NiSbF in Pmmn, (100) surface, ending in NiSbF over NiSbF
functional: r²SCAN
electron work function: 4.84 eV

Y3Mg5 in Cmmm, No. 65, (110) facet, outermost layer YMg, subsurface YMg and YMg
functional: r²SCAN
electron work function: 3.08 eV

UB12 in Fm-3m, (100) surface, ending in 4 B over 4 B
functional: r²SCAN
electron work function: 5.33 eV
measured: UB12 (Fm-3m): work function = 2.96 eV (298 K)

YRh4ZnIn2 in P4/mmm, No. 123, (001) facet, outermost layer YIn, subsurface 2 Rh
functional: r²SCAN
electron work function: 3.35 eV

Y7Au2Te2 in Imm2, No. 44, (100) facet, outermost layer Y7Au2Te2, subsurface Y7Au2Te2
functional: r²SCAN
electron work function: 3.09 eV

Ni4N in Pm-3m, (111) surface, ending in half a plane of N over 4 Ni
functional: r²SCAN
electron work function: 5.20 eV

Sc3Ge7 in Cmmm, No. 65, (110) facet, outermost layer Ge, subsurface Sc, Ge, Ge, Sc, Ge and Ge
functional: r²SCAN
electron work function: 4.28 eV

Mg3PdAu2Ga3 in P-62m, No. 189, (11-21) facet, outermost layer Pd, subsurface Ga
functional: r²SCAN
electron work function: 4.11 eV

Cr2AlC MAX phase, (0001) facet, outermost layer Al, subsurface Cr
functional: r²SCAN
electron work function: 4.31 eV

SmAg2Si2 in I4/mmm, No. 139, (001) facet, outermost layer 2 Ag, subsurface Si
functional: r²SCAN
electron work function: 4.17 eV

Co2FeGa in Fm-3m, (111) surface, ending in Co over Fe
functional: r²SCAN
electron work function: 4.05 eV

B2 CaPd, (100) facet, outermost layer Pd, subsurface Ca
functional: r²SCAN
electron work function: 4.43 eV

Co20Al3B6 in Fm-3m, (110) surface, ending in Co6Al3B2 over Co
functional: r²SCAN
electron work function: 4.61 eV

La4AsS3 in I4/mmm, No. 139, (101) facet, outermost layer LaS, subsurface LaS and LaAs
functional: r²SCAN+rVV10
electron work function: 1.95 eV

Sc3O in P63/mcm, No. 193, (10-10) facet, outermost layer Sc, subsurface ScO
functional: r²SCAN
electron work function: 3.50 eV

Ca4Pt3Au in P4/mmm, No. 123, (001) facet, outermost layer a half layer of PtAu, subsurface 2 Ca
functional: r²SCAN
electron work function: 4.00 eV